We ran RPBE ΔSCF on r²SCAN+rVV10 geometries on a surface Cu atom (bonded to 9 Cu, and to Si of the adsorbate; level with the adsorbate-free surface's top heavy atom) beside the adsorbed product of the step SiH4 → SiH3* + H* on bare Cu(111) slab (surface coverage 1.14 nm⁻²) (remark: its lab check passed, but had no case like this; the product may have lower forms) and found that its Cu 2p3/2 XPS peak position on a Fermi-referenced binding-energy scale calibrated with one measured line is 932.92 eV and its Cu 2p3/2 core-level shift with respect to the substrate line is 0.11 eV.